Task: estimate the r²SCAN+rVV10 result for TaF5 on unpassivated, bare Rh(111) (non-dissociative adsorption, θ = 1.01 nm⁻²).
Answer: closest bonding distance of adsorbate Ta to surface Rh 2.65 Å, closest bonding distance of adsorbate F to surface Rh 2.19 Å and largest adsorption-induced change in Ta-F bond length 0.146 Å